[DFT (r2SCAN)] La substituting for Hf in a TiN(001)/monoclinic HfO₂(010)/TiN(001) stack, interface 1, m-HfO₂ side, 4.5 Å from the electrode's surface plane, site bonded to 6 O, 9.4×10¹³ /cm² (remark: one site in one model; the defect moves or rebonds away from this site; includes a wider rearrangement of the stack; not checked against measurements): formation energy at the electrode's Fermi level (against double hcp La and hcp Hf) = -1.61 eV